Simulation summary

m-HfO2(001) on a-SiO2, O atom (bonded to 1 H at 0.96 Å and 2 Hf at 2.12 to 2.16 Å; bonded to the added H; 0.2 Å into the monoclinic HfO2 from the interface) at an O vacancy with added 2 H (charge +4; 0.1 Å into the amorphous SiO2 from the interface) in a stack | r2SCAN ΔSCF on HSE06 geometries (remark: atoms' shifts narrowly missed their lab check; one small model of the interface; the passivant doesn't stay bonded at the defect) | O 1s core-level shift relative to the mean binding energy inside the defect-free monoclinic HfO2 3.34 eV